Simulation summary

Task: estimate the PBEsol result for NbWCo4 (space group F-43m) (-1.5% uniaxial strain along [001]).
Answer: DOS near EF (about ±0.2 eV) 1.708 states/eV per atom, strain energy per atom 2.389 meV atom⁻¹ and σ (uniaxial, tension positive) -4.328 GPa